DFT results

According to PBEsol, triclinic AsGa4P2Sb (space group P1) (in the unit cell of In4P2AsSb) has an average nearest-neighbour interatomic distance of 2.575 angstrom and an average Ga-site bond length (4 nearest neighbors) of 2.639 angstrom.

At the PBE level, cubic InN4Ti3 (space group Pm-3m) (in the unit cell of Hf3InN4) shows an average nearest-neighbour interatomic distance of 2.305 angstrom and an average Ti-site bond length (6 nearest neighbors) of 2.305 angstrom.

At the PBEsol level, pyrite-type PdSb2 (-3% uniaxial deformation along [110], cell otherwise fixed) shows an average nearest-neighbour interatomic distance of 2.638 angstrom, a minimum first-shell distance around Pd of 2.628 angstrom and a longest Pd–neighbour distance in the first coordination sphere of 2.662 angstrom.

At the PBE level, trigonal F3LiNa2 (space group P-3m1) (+2% biaxial (0001) strain at constant perpendicular cell length) shows an average nearest-neighbour interatomic distance of 2.258 angstrom, a minimum first-shell distance around F of 2.186 angstrom and a longest F–neighbour distance in the first coordination sphere of 2.330 angstrom.